At the r2SCAN level, Pb on Hf's site in monoclinic HfO2 (P21/c) (charge 0) (remark: such values missed their lab check) shows an initial-state ΔEB(O 1s), defective minus perfect crystal, for a single atom 2.1 Å from the defect centre (lower signed value of 2 site types there) of 0.17 eV, an initial-state chemical shift of the oxygen 1s binding energy, referenced to the perfect lattice, for the atom with the higher value of 2 distinct kinds lying 2.1 Å from the centre of the defect of 0.26 eV, an initial-state O 1s core-level binding energy shift relative to the pristine crystal, averaged over 2 atoms at 2.2 Å from the defect center (lower value of 2 inequivalent site types at that distance) of 0.07 eV, an initial-state chemical shift of the oxygen 1s binding energy, referenced to the perfect lattice, for the atom with the higher value of 2 distinct kinds lying 2.2 Å from the centre of the defect of 0.32 eV, an initial-state O 1s core-level shift ΔEB with respect to the perfect crystal for the atom at 2.3 Å from the defect centre of 0.13 eV and an initial-state O 1s core-level shift ΔEB with respect to the perfect crystal for the atom at 2.4 Å from the defect centre of -0.06 eV.